Computed values

Task: estimate the r2SCAN result for La₂Pt₆Ge [C2/m, No. 12].
Answer: N(EF) with SOC 0.38 per eV per atom

Q: What does r2SCAN give for Ru₅Si₃ [Pbam, No. 55]?
A: The plasma frequency ωp is 3.05 eV, the rms electron group velocity at EF is 2.63 ×10⁵ m/s, the ρλ is 15.8 ×10⁻¹⁶ Ω m², the plasma frequency along the direction where it is lowest is 2.40 eV, the ħω_p (max) is 4.01 eV and the electrical resistivity times electron mean free path (ρ·λ) for transport along the best axis is 10.1 ×10⁻¹⁶ Ω m².

Q: What does r2SCAN+rVV10 give for SrAuScTe₃ [Pnma, No. 62]?
A: The energy separation ΔE to the next valence band is 0.07 eV.

Task: estimate the r2SCAN result for Pd₂RhS₂ [Ibam, No. 72].
Answer: real relative permittivity (n² − k²) at 633 nm 2.3 and imaginary part of the dielectric function at 633 nm 23